DFT results

## amorphous InGaZnO4 of low density (5.53 g/cm³), In atom (bonded to 6 O; 3.37 Å from the defect) at an O vacancy holding one H (charge -1; as H on metal; the missing O was bonded to 1 In, 1 Ga and 1 Zn; nearest metals Zn at 1.8 Å, In at 2.4 Å, Ga at 2.8 Å, In at 2.9 Å and Zn at 3.0 Å)
HSE06 on r2SCAN geometries results
remark: such values missed their lab check, which had only other elements; a learned potential made the glass; metals trap two of the electrons, and in HSE06 such forms are almost never as stable as charge +1; includes a lasting rearrangement of the glass
quadrupole coupling C_Q of ¹¹⁵In: -170 MHz

## amorphous SiO2 with 4.1 OH per nm², reaction Ru(chd)(CO)3 → Ru(chd)(CO)2* + CO (Ru(chd)(CO)3 = tricarbonyl(1,3-cyclohexadiene)ruthenium) at a full inhibitor layer of trimethoxy(propyl)silane (bound by Si(nPr)(OMe)3 + H* → SiC5H13O2* + CH4O; 2.8 per nm²), less one molecule per cell,, 1.45 nm² cell
HSE06-D3(BJ)//r2SCAN+rVV10 results
remark: not checked against measurements; one patch of a glass that a learned potential made; the slab has a lower form
reaction energy (from the separated reactants to the adsorbed products): 0.84 eV